Task: estimate the r²SCAN+rVV10 result for orthorhombic Nb2Sn (Cmmm) (on the lattice of Hf2Sn).
Answer: density of states within about 0.2 eV of the Fermi level 0.620 states/eV per atom

Task: estimate the DFT-PBEsol result for CoSb2-type IrN2.
Answer: volume 9.0 Å³/atom